Simulation summary

compound  symmetry  case  functional  result
CoNi2  -  (0001)-oriented film, ~12 Å thick ({111} of the parent cubic lattice), outermost Ni replaced by Cu  GGA-PBEsol  mean distance to the nearest neighbour 2.431 Å; height between the outermost atoms 10.10 Å; distance from a replaced site to the nearest atom of the rest of the film 2.508 Å
(11-20) MgHgZnS3 surface  P3m1, no. 156  slab thickness = 4.0 Å  GGA-PBEsol  mean distance to the nearest neighbour 2.286 Å; distance between the film's outermost nuclei 2.484 Å; shortest distance between two atoms 2.179 Å
Zn6P3I2Cl  -  freestanding sheet  GGA-PBEsol  mean distance to the nearest neighbour 2.368 Å; height between the outermost atoms 3.774 Å; lattice constant a 6.899 Å; mean distance from I to its 3 nearest neighbours 2.767 Å; mean distance from Cl to its 3 nearest neighbours 2.486 Å
InB3P2Sb2  R3m  (11-20) surface, 9.3 Å film  r²SCAN  mean distance to the nearest neighbour 2.115 Å; distance between the film's outermost nuclei 8.423 Å; shortest distance between two atoms 1.866 Å
(110) chalcopyrite-type ZnSnSb2 surface  -  slab thickness = 6.7 Å  r²SCAN  mean distance to the nearest neighbour 2.684 Å; distance between the film's outermost nuclei 4.991 Å; shortest distance between two atoms 2.625 Å
(10-11) Au4Al surface  R-3m, no. 166  slab thickness = 7.7 Å  GGA-PBEsol  mean distance to the nearest neighbour 2.637 Å; distance between the film's outermost nuclei 7.063 Å; shortest distance between two atoms 2.530 Å
VSe2  P-3m1, no. 164  freestanding sheet, 5-layer stack  r²SCAN+D3(BJ)  mean distance to the nearest neighbour 2.468 Å; height between the outermost atoms 27.87 Å; mean spacing of the layers 6.189 Å
MgHgSe2  P3m1  (11-20) surface, 4.3 Å film  DFT-LDA  mean distance to the nearest neighbour 2.501 Å; distance between the film's outermost nuclei 2.688 Å; shortest distance between two atoms 2.480 Å